compound & system & method & remark & result \\
\hline
unpassivated, adsorbate-free Ge(001) surface, 2×1 & reaction SnH4(g) → SnH3* + H* (dissociative adsorption) at the two atoms of one dimer (bare Ge and bare Ge), A = 2.56 nm² per surface cell & HSE06-D3(BJ)//r2SCAN+rVV10 & r2SCAN+rVV10 missed its lab check on barriers; a barrierless path may exist & activation energy from the adsorbed state 0.21 eV; apparent activation energy (TS relative to the separated reactants) -0.41 eV; reverse barrier 1.59 eV \\
silanol-terminated SiO2(101) in the α-cristobalite structure, αOH = 4.9 OH/nm² (single silanols only) & reaction O-GaCl2* + H → O-GaCl* + HCl (ligand's removal by a hydrogen atom; following O-H* + GaCl3 → O-GaCl2* + HCl; the grafted Ga is bonded to one O and one OH of the surface), A = 1.63 nm² per surface cell & ωB97M-V//r2SCAN+rVV10 & not checked against measurements & activation energy from the adsorbed state 0.62 eV; apparent activation energy (TS relative to the separated reactants) 0.64 eV; reverse activation energy from the adsorbed products 1.01 eV; Ea,overall incl. desorption (largest energy increase from any state to a later one) 0.64 eV \\
hydrogen-covered silicon (110) surface & reaction H* + H* → H2(g) (recombinative desorption) at two top atoms that face each other across a trough (Si-H and Si-H), A = 1.25 nm² per surface cell & rev-vdW-DF2//r2SCAN+rVV10 & r2SCAN+rVV10 missed its lab check on barriers & barrier height 2.30 eV; reverse activation energy from the adsorbed products 0.10 eV \\